formula & symmetry & functional & result \\
\hline
ordered CsSe$_{0.5}$S$_{0.5}$ & Pmc2$_{1}$ & r2SCAN+rVV10 & signed distance to the hull of all other phases (positive above) 9 meV per atom \\
CsF$_{6}$KMg$_{2}$ & P4/mmm & r2SCAN meta-GGA & signed distance to the hull of all other phases (positive above) 37 meV per atom; cohesive energy per atom 4.52 eV/atom \\